Simulation summary

scalar-relativistic CCSD(T) gives the neon–lanthanum neutral-atom pair in isolation (energy: CM frame, scattering: classical, potential: repulsive part, state: lowest found) (remark: not checked against measurements; less sure, as one determinant describes the pair poorly) a σMT(E = 100 eV) of 3.52 Å², a σMT(E = 300 eV) of 2.10 Å², a σMT(E = 1000 eV) of 1.07 Å² and a σMT(E = 3000 eV) of 0.499 Å².